Simulation summary

We ran DFT-PBEsol on polar orthorhombic (Pca21) Hf0.5Zr0.5O2 with Te on 3.12% of the cation sites (stress-free, one quasi-random Zr16Hf15TeO64 cell) and found that its εr^S (static, mean) is 25.1, its low-frequency dielectric constant along [100], the long axis, at constant strain is 22.6, its static dielectric tensor component ε22 at constant strain is 27.7 and its static dielectric constant along the polar c axis at fixed strain is 25.0.